Zr2Ni9Cu (P4/mmm, #123)
functional: DFT (r2SCAN)
states at the Fermi level per eV per atom of its element (Zr 4d): 0.26
states at the Fermi level per eV per atom of its element (Ni 3d): 0.50
states at the Fermi level per eV per atom of its element (Cu 3d): 0.31

Ni7AlGe2 (I4/mmm, #139)
functional: DFT (r2SCAN)
states at the Fermi level per eV per atom of its element (Ni 3d): 0.44
states at the Fermi level per eV per atom of its element (Al 3p): 0.20
states at the Fermi level per eV per atom of its element (Ge 4s): 0.046
states at the Fermi level per eV per atom of its element (Ge 4p): 0.28

LaNiIrAl5 (Imm2)
functional: DFT (r2SCAN)
states at the Fermi level per eV per atom of its element (La 5d): 0.40
states at the Fermi level per eV per atom of its element (La 4f): 0.085
states at the Fermi level per eV per atom of its element (Ni 3d): 0.26
states at the Fermi level per eV per atom of its element (Ir 5d): 0.33
states at the Fermi level per eV per atom of its element (Al 3p): 0.21

Mg16RhAl12 (R3m, #160)
functional: DFT (r2SCAN)
states at the Fermi level per eV per atom of its element (Rh 4d): 0.44
states at the Fermi level per eV per atom of its element (Al 3p): 0.31

Mg4NiRh (I422, #97)
functional: DFT (r2SCAN)
states at the Fermi level per eV per atom of its element (Ni 3d): 0.45
states at the Fermi level per eV per atom of its element (Rh 4d): 0.30

Ti2TaGe6 (C222, #21)
functional: DFT (r2SCAN)
states at the Fermi level per eV per atom of its element (Ti 3d): 0.71
states at the Fermi level per eV per atom of its element (Ta 5d): 0.48
states at the Fermi level per eV per atom of its element (Ge 4s): 0.017
states at the Fermi level per eV per atom of its element (Ge 4p): 0.12

MnFe3Rh4 (P4/mmm, #123)
functional: DFT (r2SCAN)
states at the Fermi level per eV per atom of its element (Mn 3d): 0.13
states at the Fermi level per eV per atom of its element (Fe 3d): 0.54
states at the Fermi level per eV per atom of its element (Rh 4d): 0.12

Sr3Co2RuO9 (P1, #1)
functional: r²SCAN+U
states at the Fermi level per eV per atom of its element (Sr 4d): 0.062
states at the Fermi level per eV per atom of its element (Co 3d): 0.072
states at the Fermi level per eV per atom of its element (Ru 4d): 2.07
states at the Fermi level per eV per atom of its element (O 2p): 0.37

Y4Rh2InGe4 (C2/m)
functional: DFT (r2SCAN)
states at the Fermi level per eV per atom of its element (Y 4d): 0.65
states at the Fermi level per eV per atom of its element (Rh 4d): 0.76
states at the Fermi level per eV per atom of its element (In 5s): 0.019
states at the Fermi level per eV per atom of its element (In 5p): 0.30
states at the Fermi level per eV per atom of its element (Ge 4s): 0.020
states at the Fermi level per eV per atom of its element (Ge 4p): 0.30

La6Sn2SbSe3 (C2/m, #12)
functional: r²SCAN+rVV10
states at the Fermi level per eV per atom of its element (La 5d): 0.34
states at the Fermi level per eV per atom of its element (La 4f): 0.055
states at the Fermi level per eV per atom of its element (Sn 5s): 0.001
states at the Fermi level per eV per atom of its element (Sn 5p): 0.18
states at the Fermi level per eV per atom of its element (Sb 5s): 0.001
states at the Fermi level per eV per atom of its element (Sb 5p): 0.065

WNi5Rh6 (C2/m, #12)
functional: DFT (r2SCAN)
states at the Fermi level per eV per atom of its element (W 5d): 0.58
states at the Fermi level per eV per atom of its element (Ni 3d): 1.18
states at the Fermi level per eV per atom of its element (Rh 4d): 0.89

Sc3Nb3Ru10B4 (Amm2, #38)
functional: DFT (r2SCAN)
states at the Fermi level per eV per atom of its element (Sc 3d): 0.43
states at the Fermi level per eV per atom of its element (Nb 4d): 0.50
states at the Fermi level per eV per atom of its element (Ru 4d): 0.67
states at the Fermi level per eV per atom of its element (B 2p): 0.22